* Ta4RhNi (I422, No. 97): MACE-MPA-0 (machine-learned potential) enthalpy of formation -0.25 eV/atom
* YAuSTe (R-3m, No. 166): rev-vdW-DF2 mean atomic volume 26.6 Å3/atom
* Rh5TlAl4 (P4/mmm, No. 123), +2.4% [100]/[001] shear strain: r2SCAN meta-GGA average nearest-neighbor distance ⟨dNN⟩ 2.578 angstrom, shortest center-to-vertex distance in the Tl coordination polyhedron 2.873 angstrom, longest Tl bond length in the first coordination shell 3.030 angstrom
* Mg2ZnSe2Te (I-4m2, No. 119): HSE06 hybrid DFT mean atomic volume 27.4 Å3/atom
* La2AlGaO6 (R-3, No. 148): r2SCAN meta-GGA CBM effective mass 1.21 mₑ
* Bi2SbAsS6Se2 (P1, No. 1): r2SCAN meta-GGA CBM effective mass 0.87 mₑ
* NbCo2Si (Fm-3m, No. 225): PBEsol+DMFT max. long-lived d moment (PM state) 0.533 μ_B, maximum short-time (τ = 0) d-shell moment 1.686 μ_B, effective mass enhancement 1.821
* ZrWMn4 (F-43m, No. 216): GGA-PBEsol mean atomic volume 12.9 Å3/atom
* TaCoCu4 (F-43m): r2SCAN meta-GGA mean atomic volume 12.2 Å3/atom
* Mg2CdZnS4 (P3m1, No. 156), P3m1 ordered phase, 10% dissimilar pairs: r²SCANh calculated band gap Eg 3.07 eV
* Zn8Si (I4/mmm): r2SCAN meta-GGA mean atomic volume 14.5 Å3/atom
* TiRu6Al (Pmm2, No. 25): HSE06 hybrid DFT calculated band gap Eg 0.00 eV
* Mn7Fe2O6 (C2/m, No. 12), in the Mn7Ga2O6 lattice: GGA-PBEsol magnetic moment 1.47 μB per atom
* NaTlBr2Cl2 (Cm, No. 8): DFT-LDA CBM effective mass 0.71 mₑ
* Ba3CaTi4O10 (I4/mmm, No. 139): r2SCAN meta-GGA magnetic moment 0.05 μB per atom
* trimanganese silicide (Mn3Si) (P63/mmc, No. 194): MACE-MPA-0 (machine-learned potential) (remark: not the ground state) enthalpy of formation -0.30 eV/atom [observed: Mn3Si (cubic, Fm-3m): formation enthalpy = -110.5 kJ/mol (298 K)]
* NiPd3InBi (P3m1, No. 156): GGA-PBEsol mean atomic volume 16.5 Å3/atom
* Ag2CuNTe4 (I-4): r²SCAN+SOC average DOS within approximately ±0.4 eV of the Fermi level 0.409 states/eV per atom
* Hg5STe4 (Imm2), +1% biaxial strain in the (010) plane: r2SCAN meta-GGA mean atomic volume 33.9 Å3/atom
* Sr2CuF6 (Cmce, No. 64), -1% [100] uniaxial strain: r2SCAN meta-GGA magnetic moment 0.11 μB per atom
* Cu2MnCl4 (I-4, No. 82): PET-OMat-S (machine-learned potential) mean atomic volume 22.9 Å3/atom
* Cr2PtCu (P4/mmm, No. 123): GGA-PBEsol enthalpy of formation 0.03 eV/atom
* CClN (Pmmn, No. 59), P = 3 GPa: PET-OMat-S+D3(BJ) (machine-learned potential) lowest zone-centre optic mode frequency (negative when imaginary) 92.47 cm^-1
* Ti2Co4GaAl (P4/mmm, No. 123): MACE-MPA-0 (machine-learned potential) bulk modulus B 174 GPa